Q: What does r²SCAN give for Zr$_5$N$_6$ (#12)?
A: The imaginary dielectric function ε$_2$ (interband only) at 0.5 eV is 23, the imaginary dielectric function ε$_2$ (interband only) at 0.75 eV is 8.7, the imaginary dielectric function ε$_2$ (interband only) at 1 eV is 3.4, the imaginary dielectric function ε$_2$ (interband only) at 1.25 eV is 5.0, the imaginary dielectric function ε$_2$ (interband only) at 1.5 eV is 3.5 and the imaginary dielectric function ε$_2$ (interband only) at 2 eV is 1.6.

Q: What does r²SCAN give for Mg$_2$Pd$_5$Sb$_2$ (#123)?
A: The imaginary dielectric function ε$_2$ (interband only) at 3 eV is 9.7 and the imaginary dielectric function ε$_2$ (interband only) at 5 eV is 4.8.

Q: What does r²SCAN+rVV10 give for Sr$_2$MgBiSb (#36)?
A: The minimum Mg–Sb interatomic distance is 2.84 Å, the minimum Mg–Bi interatomic distance is 3.02 Å and the minimum Sr–Sb interatomic distance is 3.26 Å.

Task: estimate the r²SCAN+rVV10 result for K$_3$Bi$_5$Cu$_2$S$_{10}$ (#58).
Answer: second-order elastic constant C$_{11}$ 58.7 GPa, second-order elastic constant C$_{12}$ 21.6 GPa, second-order elastic constant C$_{13}$ 29.2 GPa, second-order elastic constant C$_{22}$ 67.6 GPa, second-order elastic constant C$_{23}$ 19.3 GPa and second-order elastic constant C$_{33}$ 93.2 GPa